When TaTiBiO6 in P-31c is calculated with r2SCAN, the number of 6s electrons per bismuth atom in filled states is 1.8, the occupied Bi 6s band center relative to the valence band maximum is -8.72 eV, the number of 6p electrons per bismuth atom in filled states is 1.1, the occupied Bi 6p band center relative to the valence band maximum is -4.87 eV, the number of 3d electrons per titanium atom in filled states is 1.9 and the occupied Ti 3d band center relative to the valence band maximum is -4.28 eV. We ran r2SCAN shifted to the HSE06 gap on YCaIO6 in P-31c and found that its absorption threshold for vertical transitions at α = 1 μm⁻¹ is 5.00 eV, its theoretical absorption onset energy minus bandgap is 0.33 eV, its absorption threshold for vertical transitions at α = 10 μm⁻¹ is 5.55 eV, its linear absorption coefficient (direct transitions, 589 nm) is 0.00 per μm and its photovoltaic efficiency limit of a 0.5 μm film from direct optical transitions is 0.0 %. We ran r2SCAN on Ba2Mg2As2O in C2/m and found that its average volume per atom is 24.2 Å³/atom. When RhIr2O6 in P321 is calculated with r2SCAN, the formation enthalpy is -0.88 eV per atom. When V2NbO7 in Pa-3 is calculated with r2SCAN+U, the modulus of rigidity (G) is 33.7 GPa, the Young's modulus is 89.3 GPa, the Poisson's ratio ν is 0.33, the ρ is 3.04 g/cc, the inverse volume compressibility is 85.6 GPa and the universal anisotropic index is 0.36. When Nb3CaBa4O12 in Im-3m is calculated with HSE06, the theoretical single-spin-channel band gap is 4.31 eV. We ran r2SCAN on Cu3SbS4 in P-43m and found that its average volume of copper atoms by Bader partitioning is 13.6 Å^3, its average volume of antimony atoms by Bader partitioning is 20.6 Å^3 and its average volume of sulfur atoms by Bader partitioning is 23.4 Å^3. When Fe2TlCsCl8 in C2/m is calculated with r2SCAN+U+rVV10, the hole effective mass mh* at 17° to the [101] axis is 3.4 m_0, the hole effective mass along the b axis is 8.7 m_0 and the hole effective mass mh* at 12° to the [10−1] axis is 16 m_0. When Ti2Zr3Si3 in P63/mcm is calculated with r2SCAN, the number of 4d electrons per zirconium atom in filled states is 3.1, the DOS-weighted average of E − EF over occupied Zr 4d states is -2.02 eV, the number of 3d electrons per titanium atom in filled states is 2.9, the DOS-weighted average of E − EF over occupied Ti 3d states is -1.61 eV, the number of 3p electrons per silicon atom in filled states is 3.1 and the DOS-weighted average of E − EF over occupied Si 3p states is -2.93 eV. When Hf3Cu4Ga2 in C2/m is calculated with r2SCAN, the Im ε_inter at ħω = 3 eV is 11 and the Im ε_inter at ħω = 5 eV is 11. When Rh3ZrSc2Si3 in Amm2 is calculated with r2SCAN, the bulk modulus B is 174 GPa. When RuBaO5 in R-3c is calculated with r2SCAN, the E(VB) − E(VB−1) is 0.00 eV.